Computed values

r²SCAN+rVV10//rev-vdW-DF2 predicts that cyclo-CH(O)CH2CH2CHCHCH2CH2CH adsorbed on Ru(0001) (remark: the same calculation in rev-vdW-DF2 missed its lab check) has an energy of formation from H2O(g), CH4(g) and H2(g) of 6.75 eV.
rev-vdW-DF2 gives the (Cp)* → CHCHCHCHCH* step on the Co(0001) surface (remark: this method missed its lab check) an ETS − EIS, with the adsorbed reactant as initial state of 0.79 eV.